[r2SCAN] tetragonal RuLaSi [P4/nmm], (001) face (remark: on (001), C next to La, H to La and Si): DFT-r2SCAN reaction barrier for CH4 dissociation starting from the free molecule and clean surface = 1.09 eV, kinetic barrier to dissociation of surface-bound CH4 with the r2SCAN meta-GGA = 1.20 eV, ETS for CH4 dissociation in r2SCAN = 1.09 eV, r2SCAN energy of CH4 fragments coadsorbed on neighboring sites = 0.26 eV
[r2SCAN] monoclinic Zr4N5 [C2/m], (31-2) face (remark: on (31−2), C next to Zr, H to N and Zr): DFT-r2SCAN reaction barrier for CH4 dissociation starting from the free molecule and clean surface = 0.81 eV, kinetic barrier to dissociation of surface-bound CH4 with the r2SCAN meta-GGA = 0.96 eV, ETS for CH4 dissociation in r2SCAN = 0.81 eV
[r2SCAN] monoclinic GaCo2Sb [C2/m], (100) face (remark: on (100), next to Co): DFT-r2SCAN reaction barrier for CH4 dissociation starting from the free molecule and clean surface = 0.34 eV, kinetic barrier to dissociation of surface-bound CH4 with the r2SCAN meta-GGA = 0.63 eV, ETS for CH4 dissociation in r2SCAN = 0.34 eV, r2SCAN energy of CH4 fragments coadsorbed on neighboring sites = 0.14 eV
[r2SCAN] Na2ZnSiO4 [Pc], (010) surface (remark: on (010), C next to Zn, H to O and Zn): DFT-r2SCAN reaction barrier for CH4 dissociation starting from the free molecule and clean surface = 1.14 eV, kinetic barrier to dissociation of surface-bound CH4 with the r2SCAN meta-GGA = 1.31 eV, ETS for CH4 dissociation in r2SCAN = 1.14 eV
[r2SCAN] forsterite (magnesium orthosilicate), (010) face (remark: on (010), C next to Mg, H to O): DFT-r2SCAN reaction barrier for CH4 dissociation starting from the free molecule and clean surface = 1.25 eV, kinetic barrier to dissociation of surface-bound CH4 with the r2SCAN meta-GGA = 1.59 eV, ETS for CH4 dissociation in r2SCAN = 1.25 eV, r2SCAN energy of CH4 fragments coadsorbed on neighboring sites = 1.04 eV
[r2SCAN] Na17CaMg18RhBi17 [P4mm], (001) surface (remark: on the Na side of (001), next to Rh): DFT-r2SCAN reaction barrier for CH4 dissociation starting from the free molecule and clean surface = 0.53 eV, kinetic barrier to dissociation of surface-bound CH4 with the r2SCAN meta-GGA = 0.64 eV, ETS for CH4 dissociation in r2SCAN = 0.53 eV, r2SCAN energy of CH4 fragments coadsorbed on neighboring sites = -0.28 eV
[r2SCAN] tetragonal RuY2Li [P4/mbm], (101) face (remark: on (101), next to Y): DFT-r2SCAN reaction barrier for CH4 dissociation starting from the free molecule and clean surface = 0.86 eV, kinetic barrier to dissociation of surface-bound CH4 with the r2SCAN meta-GGA = 0.93 eV, ETS for CH4 dissociation in r2SCAN = 0.86 eV
[r2SCAN] hexagonal zirconium mononitride [P6_3/mmc], (10-10) face (remark: on (10−10), next to Zr): DFT-r2SCAN reaction barrier for CH4 dissociation starting from the free molecule and clean surface = 0.74 eV, kinetic barrier to dissociation of surface-bound CH4 with the r2SCAN meta-GGA = 0.91 eV, ETS for CH4 dissociation in r2SCAN = 0.74 eV, r2SCAN energy of CH4 fragments coadsorbed on neighboring sites = -1.73 eV
[r2SCAN] hexagonal Cu5RhCa6As6 [P-62m], (11-22) face (remark: on the RhCu2As3 side of (11−22), C next to Ca and Rh, H to Rh): DFT-r2SCAN reaction barrier for CH4 dissociation starting from the free molecule and clean surface = 0.21 eV, kinetic barrier to dissociation of surface-bound CH4 with the r2SCAN meta-GGA = 0.41 eV, ETS for CH4 dissociation in r2SCAN = 0.21 eV
[r2SCAN] hexagonal AlBeLa3O7 [P6_3], (11-20) face (remark: on (11−20), C next to La, H to La and O): DFT-r2SCAN reaction barrier for CH4 dissociation starting from the free molecule and clean surface = 0.74 eV, kinetic barrier to dissociation of surface-bound CH4 with the r2SCAN meta-GGA = 0.98 eV, ETS for CH4 dissociation in r2SCAN = 0.74 eV
[r2SCAN] tetragonal WV2Si [P4_2/mmc], (001) face (remark: on (001), next to W): DFT-r2SCAN reaction barrier for CH4 dissociation starting from the free molecule and clean surface = 0.04 eV, kinetic barrier to dissociation of surface-bound CH4 with the r2SCAN meta-GGA = 0.29 eV, ETS for CH4 dissociation in r2SCAN = 0.04 eV
[r2SCAN] Ca2ThB6C6 [Pbam], (001) surface (remark: on (001), next to Th): DFT-r2SCAN reaction barrier for CH4 dissociation starting from the free molecule and clean surface = 0.28 eV, kinetic barrier to dissociation of surface-bound CH4 with the r2SCAN meta-GGA = 0.53 eV, ETS for CH4 dissociation in r2SCAN = 0.28 eV
[r2SCAN] orthorhombic TcYN2 [Pnma], (103) face (remark: on (103), next to Tc): DFT-r2SCAN reaction barrier for CH4 dissociation starting from the free molecule and clean surface = 0.25 eV, kinetic barrier to dissociation of surface-bound CH4 with the r2SCAN meta-GGA = 0.49 eV, ETS for CH4 dissociation in r2SCAN = 0.25 eV
[r2SCAN] Sr3SbO [Pm-3m], (110) surface (remark: on (110), next to Sr): DFT-r2SCAN reaction barrier for CH4 dissociation starting from the free molecule and clean surface = 0.97 eV, kinetic barrier to dissociation of surface-bound CH4 with the r2SCAN meta-GGA = 1.12 eV, ETS for CH4 dissociation in r2SCAN = 0.97 eV
[r2SCAN] Sr2Ge [P-62m], (10-10) surface (remark: on (10−10), C next to Sr, H to Ge and Sr): DFT-r2SCAN reaction barrier for CH4 dissociation starting from the free molecule and clean surface = 0.98 eV, kinetic barrier to dissociation of surface-bound CH4 with the r2SCAN meta-GGA = 1.10 eV, ETS for CH4 dissociation in r2SCAN = 0.98 eV
[r2SCAN] rhombohedral Rh3S8 [R-3], (10-11) face (remark: on the first side of (10−11), C next to Rh, H to Rh and S): DFT-r2SCAN reaction barrier for CH4 dissociation starting from the free molecule and clean surface = 0.95 eV, kinetic barrier to dissociation of surface-bound CH4 with the r2SCAN meta-GGA = 1.05 eV, ETS for CH4 dissociation in r2SCAN = 0.95 eV
[r2SCAN] AlB2-type MgB2 [P6/mmm], (0001) surface (remark: on (0001), C next to Mg, H to B and Mg): DFT-r2SCAN reaction barrier for CH4 dissociation starting from the free molecule and clean surface = 1.21 eV, r2SCAN energy of CH4 fragments coadsorbed on neighboring sites = -0.35 eV, ETS for CH4 dissociation in r2SCAN = 1.21 eV
[r2SCAN] Ni17B8 [Fm-3m], (111) surface (remark: on (111), next to Ni): DFT-r2SCAN reaction barrier for CH4 dissociation starting from the free molecule and clean surface = 0.15 eV, kinetic barrier to dissociation of surface-bound CH4 with the r2SCAN meta-GGA = 0.60 eV, ETS for CH4 dissociation in r2SCAN = 0.15 eV, r2SCAN energy of CH4 fragments coadsorbed on neighboring sites = 0.00 eV
[r2SCAN] tetragonal HfBaN2 [P4/nmm], (001) face (remark: on (001), C next to Ba, H to Ba and N): DFT-r2SCAN reaction barrier for CH4 dissociation starting from the free molecule and clean surface = 0.39 eV, kinetic barrier to dissociation of surface-bound CH4 with the r2SCAN meta-GGA = 0.52 eV, ETS for CH4 dissociation in r2SCAN = 0.39 eV
[r2SCAN] rhombohedral Ir3Sb2Te6 [R-3], (10-11) face (remark: on the SbTe side of (10−11), next to Ir): DFT-r2SCAN reaction barrier for CH4 dissociation starting from the free molecule and clean surface = 0.89 eV, kinetic barrier to dissociation of surface-bound CH4 with the r2SCAN meta-GGA = 0.95 eV, ETS for CH4 dissociation in r2SCAN = 0.89 eV, r2SCAN energy of CH4 fragments coadsorbed on neighboring sites = 0.86 eV
[r2SCAN] tetragonal ZnBa2N2 [I4/mmm], (110) face (remark: on (110), C next to Ba, H to Ba and N): DFT-r2SCAN reaction barrier for CH4 dissociation starting from the free molecule and clean surface = 0.66 eV, kinetic barrier to dissociation of surface-bound CH4 with the r2SCAN meta-GGA = 0.81 eV, ETS for CH4 dissociation in r2SCAN = 0.66 eV
[r2SCAN] cubic CdCu4Zr [F-43m], (111) face (remark: on the Cd side of (111), C next to Zr, H to Cu and Zr): DFT-r2SCAN reaction barrier for CH4 dissociation starting from the free molecule and clean surface = 1.29 eV, ETS for CH4 dissociation in r2SCAN = 1.29 eV
[r2SCAN] ScAlO3 [R-3], (01-12) surface (remark: on (01−12), C next to Sc, H to O and Sc): DFT-r2SCAN reaction barrier for CH4 dissociation starting from the free molecule and clean surface = 0.70 eV, kinetic barrier to dissociation of surface-bound CH4 with the r2SCAN meta-GGA = 0.99 eV, ETS for CH4 dissociation in r2SCAN = 0.70 eV
[r2SCAN] hexagonal TaIn4Ni8Te8 [P6_3/mmc], (10-10) face (remark: on (10−10), next to Ni): DFT-r2SCAN reaction barrier for CH4 dissociation starting from the free molecule and clean surface = 1.39 eV, ETS for CH4 dissociation in r2SCAN = 1.39 eV, r2SCAN energy of CH4 fragments coadsorbed on neighboring sites = 1.37 eV
[r2SCAN] hexagonal Ti5ZrHf3 [P-62m], (10-10) face (remark: on the HfTi2 side of (10−10), next to Ti): DFT-r2SCAN reaction barrier for CH4 dissociation starting from the free molecule and clean surface = 0.10 eV, kinetic barrier to dissociation of surface-bound CH4 with the r2SCAN meta-GGA = 0.25 eV, ETS for CH4 dissociation in r2SCAN = 0.10 eV, r2SCAN energy of CH4 fragments coadsorbed on neighboring sites = -1.42 eV
[r2SCAN] orthorhombic CuNb3Hf2Si3 [Pnma], (010) face (remark: on (010), next to Hf and Nb): DFT-r2SCAN reaction barrier for CH4 dissociation starting from the free molecule and clean surface = 0.85 eV, ETS for CH4 dissociation in r2SCAN = 0.85 eV, r2SCAN energy of CH4 fragments coadsorbed on neighboring sites = -0.31 eV
[r2SCAN] tetragonal NbThGe [P4/nmm], (001) face (remark: on (001), next to Th): DFT-r2SCAN reaction barrier for CH4 dissociation starting from the free molecule and clean surface = 0.89 eV, ETS for CH4 dissociation in r2SCAN = 0.89 eV, r2SCAN energy of CH4 fragments coadsorbed on neighboring sites = -0.82 eV
[r2SCAN] hexagonal Sn3Zr2Y3 [P6_3/mcm], (0001) face (remark: on (0001), next to Zr): DFT-r2SCAN reaction barrier for CH4 dissociation starting from the free molecule and clean surface = 0.40 eV, kinetic barrier to dissociation of surface-bound CH4 with the r2SCAN meta-GGA = 0.62 eV, ETS for CH4 dissociation in r2SCAN = 0.40 eV
[r2SCAN] Ca12RhCu11As12 [P-62m], (11-24) surface (remark: on the RhCu5As6 side of (11−24), next to Rh): DFT-r2SCAN reaction barrier for CH4 dissociation starting from the free molecule and clean surface = 0.22 eV, kinetic barrier to dissociation of surface-bound CH4 with the r2SCAN meta-GGA = 0.42 eV, ETS for CH4 dissociation in r2SCAN = 0.22 eV
[r2SCAN] RhCu3H [Imma], (011) surface (remark: on (011), next to Rh): DFT-r2SCAN reaction barrier for CH4 dissociation starting from the free molecule and clean surface = 0.47 eV, kinetic barrier to dissociation of surface-bound CH4 with the r2SCAN meta-GGA = 0.61 eV, ETS for CH4 dissociation in r2SCAN = 0.47 eV
[r2SCAN] RhBi3 [Im-3], (110) surface (remark: on the first side of (110), next to Rh): DFT-r2SCAN reaction barrier for CH4 dissociation starting from the free molecule and clean surface = 1.13 eV, kinetic barrier to dissociation of surface-bound CH4 with the r2SCAN meta-GGA = 1.24 eV, ETS for CH4 dissociation in r2SCAN = 1.13 eV, r2SCAN energy of CH4 fragments coadsorbed on neighboring sites = 0.87 eV
[r2SCAN] orthorhombic Ti2ScZn6O4N5 [Cmc2_1], (010) face (remark: on (010), C next to Sc, H to O and Sc): DFT-r2SCAN reaction barrier for CH4 dissociation starting from the free molecule and clean surface = 0.43 eV, kinetic barrier to dissociation of surface-bound CH4 with the r2SCAN meta-GGA = 0.82 eV, ETS for CH4 dissociation in r2SCAN = 0.43 eV